Calculations on the aqueous reaction HOCl + H16OSi10 (SMILES O[Si]12[SiH2][SiH]3[SiH2][SiH]([SiH2][SiH]([SiH2]3)[SiH2]1)[SiH2]2) → HCl + H16O2Si10 (SMILES O[Si]12O[SiH2][SiH]3[SiH2][SiH]([SiH2][SiH]([SiH2]3)[SiH2]1)[SiH2]2) (undissociated solutes at 1 mol L⁻¹ in pure water, no explicit solvent molecules) with ωB97M-V/SMD//B3LYP-D4 (remark: checked against only a few measurements) yield a reaction free energy at 25 °C of -414.4 kJ/mol and a change in electronic energy on reaction of -418.8 kJ/mol. With rev-vdW-DF2 on r2SCAN+rVV10 geometries, we obtain for the reaction Si-O + HF → Si-F + H-O of one molecule with one Si-O bond in a-Y₂Si₂O₇ (one typical bond, r = 1.67 Å, θ(Si–O–Si) = 123°, nearest neighbors of attacked Si: 4 O, of leaving O: 2 Si) (remark: the same calculation in r2SCAN+rVV10 missed its lab check on reaction energies; a learned potential made the glass; other bonds change too; the search is unsure in glasses with a metal) an energy change on reaction, starting from the free gas and the gas-free glass (negative when favoured) of 0.33 eV. With DD-RSH-CAM, we obtain for Ir replacing Ca in calcium difluoride (Fm-3m) (remark: this charge state isn't settled) a d_min(Ir–F), q = -4 of 2.62 angstrom, a distance of the Ir atom from the lattice site, charge -4 of 1.17 angstrom, a d_min(Ir–Ca), q = -5 of 2.62 angstrom and a distance of the Ir atom from the lattice site, charge -5 of 1.27 angstrom. With r2SCAN molecular dynamics, we obtain for the recoil ejection of HfF from the surface of hydroxylated monoclinic HfO₂(-111) surface (terminal OH 2.3 nm⁻², bridging OH 2.3 nm⁻²) after OH-to-F substitution of 3.1 nm⁻² (20.18 eV recoil along the outward surface normal applied to HfF as a unit, bridging ligands included, 6 Hf-O and 1 F-Hf surface bonds, Hf 2.01 Å beneath the topmost atom, 1.31 nm² supercell, T = 0 K, single MD trajectory, fragment taken as the kicked atoms with any ligands carried along, less any that detached) (remark: may be off, as the trajectory didn't conserve energy well) a kinetic energy associated with the fragment's normal velocity at 11.8 fs of 17.83 eV, a kinetic energy associated with the fragment's normal velocity at 25.3 fs of 13.66 eV, a kinetic energy associated with the fragment's normal velocity at 38.8 fs of 10.49 eV, a kinetic energy associated with the fragment's normal velocity at 56.8 fs of 7.71 eV, a kinetic energy associated with the fragment's normal velocity at 75.95 fs of 5.14 eV and a kinetic energy associated with the fragment's normal velocity at 101.45 fs of 3.01 eV. Calculations on one impact of a neutral 25 eV Ar atom on α-Al₂O₃(0001) hydroxylated to 15.3 bridging OH per nm² (normal-incidence trajectory, lateral offset 1.44 Å from H (0.8 Å above top) and 0.95 Å from O (at top), T = 0 K) with r2SCAN molecular dynamics (remark: not checked against measurements; one trajectory, not a mean) yield an angle of reflection θ_r of Ar relative to the normal of 5 deg and an Ar scattering angle on reflection (0 = undeflected) of 175 deg. Calculations on Al(CH3CH(CH2)CH3)(acac) adsorbed on Al/Cu-terminated θ-CuAl2(101) (acac: acetylacetonate) with rev-vdW-DF2 yield a longest intra-adsorbate Al-O bond length of 1.86 angstrom and a longest intra-adsorbate C-O bond length of 1.48 angstrom. With HISS, we obtain for an O vacancy near the SiO₂/Si(001) interface (model 3) (0.1 Å into the amorphous SiO2 from interface 1, total charge +1, reaction: Si-H-Si → Si-Si + H on a nearby anion) (remark: one path at one site in one model; not checked against measurements) a ΔE_rxn of 0.78 eV. With r2SCAN+rVV10, we obtain for a metal-ferroelectric-metal stack of (001)-oriented P4mm PbZr₀.₅Ti₀.₅O₃ and Cu(001) electrodes at zero bias (16 cation planes thick, ending in (Zr,Ti)O2 below and PbO above, ordered alloy, fcc Cu strained to fit the film, single domain, polarized toward the top interface, at the interface that the polarization points away from) (remark: not checked against measurements) a number of contacts from film Ti to electrode Cu, normalized by interface area of 12.6 per nm², a min. contact length (film Ti to electrode Cu) of 2.93 angstrom and a mean contact distance d(Ti_film–Cu_electrode) of 2.96 angstrom.